Calculated properties

Task: estimate the DFT (r2SCAN) result for PdNiY<sub>2</sub> (P2<sub>1</sub>/m, monoclinic).
Answer: absorption cross section per unit volume of a small sphere in water from 400 to 700 nm 20 μm²/μm³ and absorption cross section per unit volume of a small sphere in water from 700 to 1350 nm 5.8 μm²/μm³

Q: What does r²SCAN+rVV10 shifted to the HSE06 gap give for C18H24N2O10S2 (P-1)?
A: The principal refractive index at 589 nm (21° from b) is 1.58, the refractive index n at 36° from [100] (λ = 589 nm) is 1.82 and the refractive index n for 589 nm light polarised at 29° to the c axis is 1.97.

Q: What does hybrid DFT (HSE06) give for GdBr2Cl (C2/m)?
A: The theoretical band-gap energy is 5.00 eV.

Task: estimate the r²SCAN+rVV10 result for C14H14Cl2N4O4 (P21/c).
Answer: C–Cl nearest-neighbor distance 1.73 Å

Task: estimate the r²SCAN+rVV10 result for Mn<sub>2</sub>Ba<sub>2</sub>Sb<sub>2</sub>O (P6<sub>3</sub>/mmc, hexagonal).
Answer: ⟨q<sub>Bader</sub>⟩(Ba) 1.35 e, ⟨q<sub>Bader</sub>⟩(Mn) 0.82 e, ⟨q<sub>Bader</sub>⟩(Sb) -1.48 e and ⟨q<sub>Bader</sub>⟩(O) -1.38 e

Q: What does r²SCAN+rVV10 give for C11H12O3 (P21)?
A: The effective mass of electrons is 30.00 m₀.

Q: What does DFT (r2SCAN) give for Ir<sub>2</sub>ScSi<sub>4</sub> (Pnma, orthorhombic)?
A: The unscreened intraband plasma energy is 3.24 eV, the unscreened plasma energy (minimum over polarisation directions) is 1.80 eV, the lowest plasmon frequency is 21.04 eV, the solar-weighted absorptance of an optically thick sample is 52 %, the visible light transmission (VLT) through a 10 nm film is 28 % and the hyperbolic window width is 0.00 eV.

Q: What does DFT (r2SCAN) give for SnNbP<sub>2</sub>O<sub>8</sub> (C2/m, monoclinic)?
A: The P–O nearest-neighbor distance is 1.50 Å, the Nb–O nearest-neighbor distance is 1.96 Å and the Sn–O nearest-neighbor distance is 2.49 Å.